Formula	Case	Functional	Remark	Trap charge state in equilibrium with EF at Ev of 4H-SiC [e]	Stable defect charge in the n-type limit (EF = E_CBM) of 4H-SiC [e]
Si vacancy near the interface of nitrided SiO2 on 4H-SiC(11-20)	site 2.2 Å into 4H-SiC from slab interface 1	HISS	one site in one model; shallow levels aren't counted; a nearby site is lower; a lower state of another sort isn't counted; the defect moves or rebonds away from this site; includes a wider rearrangement of the stack; a broken-symmetry spin state	2	-3